Calculated properties

r²SCAN+rVV10 run on P-3m1 SnSe2(0001) on P4/nmm SrTiN2(001) finished: W_sep = 0.631 J/m², closest atomic contact across the interface = 3.15 Å, interfacial dipole = 2.58 eV
DFT-r2SCAN run on Pt3InSn (R-3m) finished: crystallographic density Dx = 14.10 g/cm^3, energy relative to the most stable decomposition products = 3 meV/atom, cohesion energy = 5.09 eV per atom, total density of states (TDOS) at EF = 0.15 per eV per atom